Simulation summary

r²SCAN with a full core hole run on InGaZnO₄ (amorphous), O atom (of those within 4 Å) whose 1s level changes most at an O vacancy (charge +2) (remark: such values missed their lab check; a learned potential made the glass; some sites include a lasting rearrangement of the glass) finished: normalized first moment of the O K-edge absorption spectrum over 528–548 eV (1 eV broadening, calibrated to the measured ZnO peak, 9-site average for O bound to 1 In, 1 Ga and 2 Zn) = 538.40 eV, normalized first moment of the O K-edge XAS (528 to 548 eV, 1 eV broadening, aligned to the measured ZnO peak), averaged across the 3 sites with bonds to 1 In and 2 Zn = 538.50 eV, mean change in the oxygen K-edge X-ray absorption onset energy of the same atom on introducing the defect (64 sites) = -0.04 eV, O K-edge absorption onset shift relative to the same atom without the defect, minimum over 64 sites = -0.93 eV, O K-edge absorption onset shift relative to the same atom without the defect, maximum over 64 sites = 1.02 eV, standard deviation (1σ) of the O K-edge absorption onset shift over 64 sites = 0.34 eV
r²SCAN on HSE06 geometries run on quartz (SiO₂) (space group No. 154), C_O-Mg_Si associate, charge -1, spin 1/2, about C1 symmetry, nucleus: C with 1 O at 1.40 Å, 1 Si at 1.79 Å and 1 Mg at 2.06 Å, part of the defect and with the most spin finished: N↑ − N↓ in the atom's Voronoi cell = 0.754 electrons
GGA-PBEsol run on single Ru adatom at a square-microfacet (A-type) step on Ru(0001) with Ti occupying every third site along its edge (remark: the adatom is metastable, as it's lower once it enters or rearranges the surface; the added element's arrangement is assumed) finished: adsorption energy difference between the foot of the step and the terrace (step minus terrace, negative if the step is favored) = -1.259 eV